First-principles data

Compound & Space group & Theory & Remark & Mixing energy relative to Pt and Cu in the Fm$\bar{3}$m structure [meV/atom] \\
\hline
tetragonal PtCu & #123 & DFT-LDA & doubtful: the cell and its end members may not have kept one structure & -110.1 \\